First-principles data

HSE run on ordered In0.5Ga0.5Sb0.5As0.5 in P3m1, (11-20) facet, 8.7 Å slab finished: ionization energy = 5.27 eV
HSE run on InSb, (110) film, about 9 Å thick finished: ionization energy = 4.96 eV